Calculated properties

[DFT (r2SCAN)] As2 Bi1 La4 Sb1 (P2/m), +1.2% strain applied along the [100] axis: maximum distance from As to its first-shell neighbors = 3.158 angstrom, mean transverse strain ε_trans = -0.334 %
[r2SCAN+D3(BJ)] anorpiment (As2S3) (P-1), at 2 GPa: maximum distance from As to its first-shell neighbors = 2.277 angstrom, relative volume change = -8.649 %
[DFT (r2SCAN)] As1 Ga1 In4 Sb4 (Imm2): maximum distance from As to its first-shell neighbors = 2.691 angstrom
[DFT (r2SCAN)] Al4 As3 Ga2 N3 (Cm), +2% strain applied along the [010] axis: maximum distance from As to its first-shell neighbors = 2.482 angstrom, mean transverse strain ε_trans = -0.589 %